1. Zn2Ti6C in P-62m, No. 189: MACE-MPA-0 (machine-learned potential) mean atomic volume 14.7 Å³ per atom